Calculated properties

SevenNet-0 (machine-learned potential) run on LaAgOSe (space group I41md) finished: formation energy = -1.67 eV/atom
MACE-MPA-0 (machine-learned potential) run on NbMoN2 (space group Imm2), +3% (001) biaxial strain finished: volume = 10.8 Å³/atom